Simulation summary

[DFT (PBEsol)] Rb2Fe3IrAs4 in C222, no. 21 (remark: doubtful): near-Fermi-level density of states (DOS, window half-width ≈ 0.4 eV) = 0.693 states/eV per atom, G_VRH = 28.32 GPa, Hill Young's modulus EH = 71.57 GPa, highest Γ-point phonon frequency of the simulation cell = 323.1 cm⁻¹, highest spin moment of any atom = 1.418 Bohr magnetons, E_mix (ref. RbIr2As2 and RbFe2As2, both I4/mmm) = -9.159 meV per atom
[vdW-DF-C09] Ir in Cmcm, no. 63: calculated energy gap = 0.00 eV; vs lab value: Ir (phase not stated): band gap = 0 eV (metallic, no gap)